Simulation summary

Mn at the Cu/TaN coincidence phase boundary, (111) plane of Cu against the Ta-terminated (0001) plane of WC-type TaN, substituting on the most open Cu site, one solute atom per 0.66 nm², matched at 4:3 surface cells, rotated by 30°, TaN strained by -0.6% and -0.6% by DFT (r2SCAN) (remark: not checked against measurements; an idealized interface, with no sites tried inside the TaN) -> segregation energy from a substitutional site in bulk Cu (negative if bound) -0.02 eV